Simulation summary

r²SCAN run on RhPdO2 (R-3m) finished: density of states within about 0.2 eV of the Fermi level = 0.145 states/eV per atom, Drude plasma energy (in the basal plane) = 4.138 eV, Drude plasma energy (along c) = 0.239 eV, resistivity times mean free path, ρλ (mean over directions) = 25.94 10⁻¹⁶ Ω m², resistivity times mean free path, ρλ (in the basal plane) = 17.32 10⁻¹⁶ Ω m², mean Fermi velocity = 5.758 10⁵ m/s